SnS-type SnSiSSe monolayer with an upper Si–S sublayer and a lower Sn–Se sublayer, search in a 2×2 supercell, lowest structure kept, polar-phase lattice, SG P1 by r²SCAN+rVV10 (remark: not checked against measurements; only roughly relaxed, and may have returned to the polar or another known form) -> size of the electrostatic potential jump across it 1.01 V, thickness d (outermost atomic plane to outermost atomic plane) 3.43 Å